## C8H8ClNO6 (#2), at 4 GPa
HSE06+D3 results
longest distance from H to its first shell of neighbours: 1.083 Å
change in volume: -15.21 %

## BaCdPt (P4/nmm), +2.4% biaxial strain in the (001) plane
r2SCAN+rVV10 results
density of states within about 0.2 eV of the Fermi level: 0.248 states/eV per atom